| Formula | Space group | Theory | Average distance d_avg from P to the 2 nearest atoms [Å] |
|---|---|---|---|
| orthorhombic K4Li2AsP | Amm2, orthorhombic | PBE | 2.397 |